Calculated properties

## amorphous InGaZnO4 with a low mass density of 5.24 g cm⁻³, O atom (neighbours Zn at 1.97 Å (which has 4 O), Zn at 1.99 Å (4 O), In at 2.15 Å (4 O), In at 2.20 Å (6 O); 2.56 Å from the defect) at an O vacancy holding one H (charge +1; as H on metal; the missing O was bonded to 2 In and 1 Zn; nearest metals In at 2.0 Å, In at 2.1 Å, Zn at 2.2 Å, Zn at 3.1 Å and Ga at 3.2 Å)
HSE06 ΔSCF on r2SCAN geometries results
remark: not checked against measurements; a learned potential made the glass; without the cell's charged background, about 0.2 eV higher per unit of positive charge
core-level O 1s binding-energy shift (relative to its element's mean in the defect-free film): 0.09 eV